Task: estimate the BEEF-vdW result for the (100) surface of Au3Ag2In2 (C2/m) (17.7 Å film).
Answer: calculated energy band gap 0.0 eV

Q: What does DFT (PBEsol) give for the (10-11) surface plane of AsLiSn (#166) (7.2 Å film)?
A: The calculated energy band gap is 0.3 eV.